We ran band alignment in G0W0 (on r²SCAN's bands) on a (100)-oriented Sn₆Y₃N₁₁ surface [P4bm] (remark: the crystal distorts in a learned potential) and found that its ionisation energy by G0W0 at the most stable face is 5.89 eV and its electron affinity by G0W0 is 3.83 eV.

When a (101̄)-oriented Al₂Sr₃O₆ surface [P2₁/c] is calculated with band alignment in G0W0 (on r²SCAN's bands), the ionisation energy by G0W0 at the most stable face is 6.90 eV and the electron affinity by G0W0 is 1.23 eV.

When the (10-10) surface of LaPO4 [P6222] is calculated with band alignment in G0W0 (on r²SCAN's bands), the ionisation energy by G0W0 at the most stable face is 9.34 eV and the electron affinity by G0W0 at the most stable face is 0.76 eV.

When a (0001)-oriented InSiS₃ surface [R3̄] is calculated with band alignment in G0W0 (on r²SCAN's bands), the ionisation energy by G0W0 at the most stable face is 7.16 eV and the electron affinity by G0W0 at the most stable face is 4.65 eV.

We ran band alignment in G0W0 (on r²SCAN's bands) on a (110)-oriented Al₂MgSiN₄ surface [I4̄2m] (remark: from the mean of two faces 0.8 eV apart) and found that its ionisation energy by G0W0 at the most stable face is 7.46 eV and its electron affinity by G0W0 is 2.17 eV.

We ran band alignment in G0W0 (on r²SCAN's bands) on the (001) surface of Li2Si3O7 [Pbcm] and found that its ionisation energy by G0W0 at the most stable face is 9.10 eV and its electron affinity by G0W0 at the most stable face is 0.01 eV.

When a (105)-oriented Zn₃Sr₂As₂O₂ surface [I4/mmm] is calculated with band alignment in G0W0 (on r²SCAN's bands), the ionisation energy by G0W0 at the most stable face is 4.60 eV and the electron affinity by G0W0 is 2.89 eV.

We ran band alignment in G0W0 (on r²SCAN's bands) on a (001)-oriented monoclinic Al₂SrO₄ surface (remark: from the mean of two faces 1.4 eV apart; about 0.7 eV more on a face of like energy) and found that its ionisation energy by G0W0 at the most stable face is 8.48 eV and its electron affinity by G0W0 is 1.09 eV.